DFT results

AlHF* → AlH* + F* on Al/Ni-terminated NiAl(110) by harmonic transition-state theory on rev-vdW-DF2 (remark: this method missed its lab check on barriers) -> log10 of the forward rate constant in s⁻¹ at 200 °C 4.5, log10 of the forward rate constant in s⁻¹ at 300 °C 5.9, log10 of the forward rate constant in s⁻¹ at 400 °C 6.9, base-10 logarithm of the per-site reverse rate constant in s⁻¹ at 300 °C and unit coverages 12.7
α-cristobalite SiO2(101) with 2.4 OSiMe3 and 2.4 OH per nm², reacted SiF4 (split into CH3F3Si (with CH3 from the slab, with no bond to the surface) and F (on Si)), coverage 0.61 per nm² by r2SCAN on r2SCAN+rVV10 geometries (remark: one of several forms of this termination; other products may be lower) -> vacuum-level shift upon adsorption (vs. the adsorbate-free surface) 0.17 eV
diamond cubic silicon, F–Pt defect pair (F_i–Pt_Si), charge 0, spin 1/2, about Cs symmetry, nucleus: Si with 4 Si at 2.34 to 2.37 Å, 4.02 Å from the atom with the most spin, mean of 2 alike by r2SCAN on HSE06 geometries (remark: sensitive to the k-mesh; the isotropic part lacks core polarization) -> A_iso(²⁹Si) -17.6 MHz, anisotropic HF interaction constant b for ²⁹Si (defined by A∥ = a + 2b) -3.27 MHz
a-Al2O3 with an OH site density of 7.2 sites/nm², reaction O-[C4H12NSi]* + Mo(NtBu)2(NMe2)2 → O-Mo(NtBu)2(NMe2)* + [C4H12NSi]NMe2 (Mo(NtBu)2(NMe2)2 = bis(tert-butylimido)bis(dimethylamido)molybdenum) at a full inhibitor layer of bis(dimethylamino)dimethylsilane (bound by SiMe2(NMe2)2 + H* → SiC4H12N* + C2H7N; 1.8 per nm²), less one molecule per cell,, 1.11 nm² cell, gas at 10 Pa by transition-state theory on rev-vdW-DF2//r2SCAN+rVV10 (remark: not checked against measurements; an unconfirmed saddle; crowded by its periodic images; one patch of a glass that a learned potential made; other bonds change too; the slab has a lower form; with estimated vibrations) -> log10 of net reaction events per site per second at 150 °C, disregarding competing reactions -16.3, log10 of net reaction events per site per second at 250 °C, disregarding competing reactions -14.7, log10 of net reaction events per site per second at 350 °C, disregarding competing reactions -13.5
clean (110) surface of tungsten, surface W atom (bonded to 10 W, and to Mo of the adsorbate; level with the adsorbate-free surface's top heavy atom; one of 2 alike) beside reacted MoCl5 (split into Cl2Mo (on W) and 3 × Cl (on W)), coverage 0.88 per nm² by RPBE ΔSCF on r2SCAN+rVV10 geometries (remark: its lab check passed, but had no case like this; other products may be lower) -> Fermi-referenced W 4f7/2 XPS binding energy calibrated to a single measured peak 31.07 eV, EB(W 4f7/2) − EB(substrate W 4f7/2) -0.32 eV
dissociation of adsorbed CH3C(CH2)O into adsorbed CH3C(CH)O and H on Mo(110) by r2SCAN+rVV10//rev-vdW-DF2 (remark: the same calculation in rev-vdW-DF2 missed its lab check) -> activation energy from the adsorbed reactant 0.46 eV
the aqueous cleavage of the In-O bond of In(OH)2(H2O)-OGa(OH)2(H2O) (a cluster model of an oxide of In, Ga, Zn or Sn, such as IGZO or ITO) by F⁻, 3 further explicit waters, etchant at 1 mol/L, a path on which the metal first binds the new group by PBE0-D3(BJ)/SMD//B3LYP-D4 (remark: this method missed its lab check; the metal has fewer neighbors than in many solids, so may react far more easily than its film; the metal may hold too few waters; ωB97M-V's barriers on metals are below measured ones; forms with a further bridge, which can be much lower, were left out) -> Gibbs energy of activation at 25 °C taken as the largest increase from the reactants or any preceding minimum 29.0 kJ/mol, log₁₀(k_TST/s⁻¹) per bond (25 °C, [etchant] = 1 M) 7.7
bare MgO(100), top Mg atom (originally bonded to 5 O) carrying 2 Cl and 1 NH3 (the surface has 2 H on its O atoms), 1.41 nm² cell by r2SCAN+rVV10 (remark: a state may be metastable) -> Bader charge on Mg 1.74 e, total Bader charge of the ligands -1.70 e, displacement of the Mg atom away from the surface 1.17 Å, minimum Mg-surface bond length 2.02 Å, number of surface bonds retained by the Mg atom 2
a-InGaZnO4 obtained at a quenching rate of 3 K ps⁻¹, O atom (bonded to 3 In and 1 Ga; 2.52 Å from the defect) at an O vacancy holding one H (charge -1; as H on metal; the missing O was bonded to 2 In, 1 Ga and 1 Zn; nearest metals In at 1.3 Å, In at 2.1 Å, Ga at 2.3 Å, Zn at 2.7 Å and Ga at 3.4 Å) by r2SCAN (remark: not checked against measurements; a learned potential made the glass; metals trap two of the electrons, and in HSE06 such forms are almost never as stable as charge +1; without the cell's charged background, about 0.2 eV higher per unit of positive charge; with the core hole its sign may differ) -> O 1s binding energy shift in the initial-state approximation, relative to the O mean in the pristine film 0.71 eV, O 1s binding energy shift in the initial-state approximation, relative to the same atom without the defect 0.30 eV
gas-phase dissociative ionization e⁻ + InCl3(NMe3) → InCl2(NMe3)⁺ + Cl + 2 e⁻ by ωB97M-V//ωB97X-D3(BJ) (remark: not checked against measurements) -> thermodynamic energy threshold E_thr at 0 K 10.81 eV
gas-phase dissociation BCl(NEt2)⁻ → BCl + NEt2⁻ by ωB97M-V//ωB97X-D3(BJ) (remark: not checked against measurements) -> ΔE of dissociation at 0 K 3.54 eV
the gas-phase dissociative electron attachment e⁻ + SiF2(NiPr2) → SiF(NiPr2) + F⁻ by r2SCAN-D4//ωB97X-D3(BJ) (remark: not checked against measurements) -> thermodynamic energy threshold E_thr at 0 K 1.47 eV
gas-phase dissociative electron attachment e⁻ + SiMe3(NC4H8) → SiMe3 + NC4H8⁻, ligand: pyrrolidino by B2GP-PLYP-D3(BJ)//ωB97X-D3(BJ) (remark: not checked against measurements) -> thermodynamic energy threshold E_thr at 0 K 3.51 eV
otherwise clean GaN(11-20), reaction H* + H* → H2(g) (recombinative desorption) at two bonded surface atoms (Ga-H and N-H), 1.14 nm² cell by r2SCAN+rVV10 -> d(H–H) at the TS (bond formed) 1.00 Å, R(Ga-H) in the transition-state geometry, bond broken 1.81 Å, R(N-H) in the transition-state geometry, bond broken 1.43 Å, lower bound on the size of the imaginary frequency along the reaction coordinate at the TS 1421 cm^-1
isolated neutral As–As atom pair, lowest electronic state found, relative to the separate atoms by scalar-relativistic r2SCAN (remark: not checked against measurements) -> interatomic potential at 2 Å -3.715 eV
adsorbed Hf(NH3)I3 on Hf/N-terminated HfN(100) by RPBE//rev-vdW-DF2 (remark: the same calculation in rev-vdW-DF2 missed its lab check; the program warned about an electronic state) -> formation energy relative to Hf(s), HI(g), NH3(g) and H2(g) -5.85 eV